Simulation summary

## interstitial O near the interface of HfO2 on Ge(001), 0.5 Å into the Ge from interface 1, the upper (001) face of Ge against HfO2, bonded to 2 Ge at charge +2, bonded to 1 Ge + 1 Hf at charge -2
TASK results
remark: one site in one model; a metastable level in HSE06; includes a wider rearrangement of the stack; not converged with the cell's size; the same calculation in HSE06 missed its lab check
(+2/+1) charge transition level above the Ge VBM: 0.46 eV

## interstitial H atom near the interface of a GeO2 layer on Ge(110), z = 4.8 Å into a-GeO2 (z = 0 at interface 2), nearest bonded atoms 1 O at q = +1 and 1 O at q = -1
HSE results
remark: one site in one model; one charge is only metastable; the H stays a proton, with its electrons on the stack's own atoms; its depth differs with its charge; this method missed its lab check
(+1/0) charge transition level above the Ge VBM: 1.32 eV
distance of the (+1/0) trap level below EC of Ge: -0.66 eV
Fermi level above the amorphous GeO2 VBM at which charge states +1 and 0 have equal formation energy: 4.65 eV
trap depth below the conduction band of amorphous GeO2, +1/0 transition: 0.54 eV
(+1/-1) charge transition level above the Ge VBM: 0.90 eV
distance of the (+1/-1) trap level below EC of Ge: -0.23 eV